amorphous Ta2O5 surface with an OH density of 4.7 nm⁻², reaction O-H* + Ru(C6H6)(chd) → O-Ru(chd)(C6H6·H)* (Ru(C6H6)(chd) = (benzene)(1,3-cyclohexadiene)ruthenium), cell footprint 1.27 nm² / ωB97M-V//r2SCAN+rVV10 (remark: not checked against measurements; one patch of a glass that a learned potential made; the slab has a lower form) / reaction energy to the adsorbed products relative to the separated reactants (annealed surface): -0.61 eV